Mg$_{6}$AlO$_{8}$ [Fm$\bar{3}$m, No. 225] by r²SCAN+rVV10 -> DOS within ~0.4 eV of E$_{F}$ 0.555 states/eV per atom